Q: What does r²SCAN+rVV10 give for In<sub>2</sub>GeIBrCl<sub>2</sub> (I4mm, tetragonal)?
A: The conduction-band effective mass is 0.31 m0.

Q: What does r²SCAN give for Li<sub>4</sub>Ca<sub>3</sub>Mn<sub>2</sub>N<sub>6</sub> (C2/m, monoclinic)?
A: The conduction-band effective mass is 1.10 m0.

Q: What does r²SCAN+U+rVV10 give for PbCuMn<sub>2</sub>Cl<sub>8</sub> (Cmmm, orthorhombic)?
A: The conduction-band effective mass is 2.50 m0.

Q: What does r²SCAN give for CsKNa2Li12Si4O16 (I4/m)?
A: The conduction-band effective mass is 0.55 m0.

Task: estimate the r²SCAN result for ScCsF4 (No. 59).
Answer: conduction-band effective mass 2.40 m0

Q: What does r²SCAN give for Li<sub>2</sub>EuGeSe<sub>4</sub> (I-42m, tetragonal)?
A: The conduction-band effective mass is 0.49 m0.

Task: estimate the r²SCAN+rVV10 result for VC<sub>10</sub>O<sub>6</sub>N<sub>3</sub>H<sub>8</sub> (C2, monoclinic).
Answer: conduction-band effective mass 6.40 m0

Task: estimate the r²SCAN+rVV10 result for LaAcIn2Se4 (P2/m).
Answer: conduction-band effective mass 0.93 m0

Q: What does HSE give for BiIrO<sub>4</sub> (C2/c, monoclinic)?
A: The conduction-band effective mass is 1.50 m0.

Q: What does r²SCAN+rVV10 give for C7H7N3O (P21/c)?
A: The conduction-band effective mass is 7.30 m0.

Task: estimate the r²SCAN result for HfSrSi2O7 (No. 5).
Answer: conduction-band effective mass 0.56 m0

Task: estimate the r²SCAN result for K3Ge2Nb3O13 (P-62m).
Answer: conduction-band effective mass 1.40 m0

Task: estimate the r²SCAN result for Ca6N3HI2 (P-3m1).
Answer: conduction-band effective mass 1.30 m0

Task: estimate the r²SCAN+rVV10 result for Sr2PbBiP (P21/m).
Answer: conduction-band effective mass 0.17 m0

Task: estimate the r²SCAN result for LaV<sub>2</sub>O<sub>6</sub>(IO<sub>3</sub>) (Pbcm, orthorhombic).
Answer: conduction-band effective mass 5.30 m0

Q: What does r²SCAN give for AuF2 (I4/mcm)?
A: The conduction-band effective mass is 1.60 m0.